DFT results

At the BSE on r2SCAN level, XeF2 (I4/mmm) shows a X-ray linear dichroism (XLD) at the fluorine K edge of 7.91 Mb and an E_CBM − E_peak for the first F K-edge XANES peak (BSE) of 4.6 eV.

According to BSE on r2SCAN, nitrogen oxide trifluoride (NOF3) (No. 9) has a X-ray linear dichroism (XLD) at the fluorine K edge of 10.09 Mb and an E_CBM − E_peak for the first F K-edge XANES peak (BSE) of 7.0 eV.

According to BSE on r2SCAN, nitryl fluoride (NO2F) (No. 36) has a X-ray linear dichroism (XLD) at the fluorine K edge of 10.81 Mb and an E_CBM − E_peak for the first F K-edge XANES peak (BSE) of 6.3 eV.